{"compound": "lone magnesium atom on a free-standing one-layer GaS membrane with one missing S atom in the top face", "method": "HSE06+rVV10 on r²SCAN+rVV10 geometries", "remark": "the same calculation in r2SCAN+rVV10 missed its lab check", "ETS (through-sheet penetration, free atom = 0) [eV]": 0.21, "transition-state energy of through-layer migration, adatom on the pristine layer as reference [eV]": 0.39}
{"compound": "intermediate in the aqueous cleavage of the Si-C bond of Si(OH)3-CH(SiH3)2 (a cluster model of SiC or SiCO) by HF2⁻", "system": "3 further explicit waters, etchant at 1 mol/L, associative path; at this point: adduct", "method": "B3LYP-D4/C-PCM", "Si–C(leaving group) distance [Å]": 1.883, "Si-F bond length (entering group) [Å]": 1.760, "∠(new ligand–central atom–leaving group) [°]": 91}
{"compound": "2×1-reconstructed (100) face of silicon with one hydrogen atom chemisorbed on every dimer atom", "system": "band of the bend of SiH bonded to Ru and three Si (the higher in wavenumber of 2 such; one mode per cell) at the reacting site after the step Si-H* + RuCp2 → Si-Ru(C5H5)* + CpH, 1.2 nm² supercell", "method": "r²SCAN+rVV10", "remark": "the product may have lower forms", "ν̃_harm [cm-1]": 762, "ν̃_harm with H replaced by ²H [cm-1]": 549}
{"compound": "ZnInGaO4", "space_group": "R3m", "system": "Cr on Ga's site, ordered model, charge +1, 2 unpaired electrons, no free-carrier scattering, averaged over directions", "method": "r²SCAN + T-matrix and Boltzmann transport", "remark": "this method missed its lab check on dopants that give free carriers; the defect's scattering is probably a little low; leaves out scattering by the defect's spin or reorientation; the real, disordered material conducts heat much less well", "threshold defect concentration (10% decrease in lattice thermal conductivity κ_lat, 300 K) [per cm³]": 3.3e+20}
{"compound": "a shorted capacitor of tetragonal (P42/nmc) ZrO2 (100) between Ti-ended TiN(111) electrodes", "system": "8 cation planes thick, clamped to the polar phase's lattice, pseudocubic indices, fourfold axis in the plane along the polar phase's long axis, rock-salt TiN strained to fit the film, abrupt single-domain model, planes counted from an interface, mean of both sides", "method": "r²SCAN+rVV10", "remark": "not checked against measurements", "plane-resolved DOS at E = EF in cation plane no. 1 [per eV per cation]": 0.33, "plane-resolved DOS at E = EF in cation plane no. 2 [per eV per cation]": 0.044, "plane-resolved DOS at E = EF in cation plane no. 3 [per eV per cation]": 0.0045, "plane-resolved DOS at E = EF in cation plane no. 4 [per eV per cation]": 0.00064}
{"compound": "phosphorus substituting for selenium in a free-standing 2H Janus WSSe single layer", "method": "r²SCAN+rVV10", "remark": "such values missed their lab check", "(0/-1) CTL above the VBM [eV]": 0.49, "(0/-1) CTL below the CBM [eV]": 1.36, "charge-state transition energy E(0/-1) on the absolute vacuum scale [eV]": -5.17}
{"compound": "SiH₂Cl₂ adsorbed on the Mo(110)(2×1)-O surface with O in threefold hollows at 1/2 ML", "system": "0.89 intact molecules per nm²", "method": "rev-vdW-DF2", "remark": "not checked against measurements; at best metastable, as a reacted form is lower in r2SCAN+rVV10", "Ead (negative values indicate attraction to the surface) [eV]": -0.46}
{"compound": "the gas-phase reaction HfCl(OMe)3 → Hf(OMe)3 + Cl", "method": "a collision-limit estimate on r²SCAN-D4//PBE0-D3(BJ)", "remark": "not checked against measurements", "upper-bound log10 k(p→∞) at 200 °C, with k in s⁻¹": -38.0, "upper-bound log10 k(p→∞) at 300 °C, with k in s⁻¹": -28.1, "upper-bound log10 k(p→∞) at 400 °C, with k in s⁻¹": -21.1}